Crystal & System & Theory & Calculated smallest direct gap [eV] \\
\hline
lithium chloride (LiCl) & slab cut parallel to the (110) plane, ~12 Å thick, outermost Li replaced by Ag & PBEsol+D3(BJ) & 1.942 \\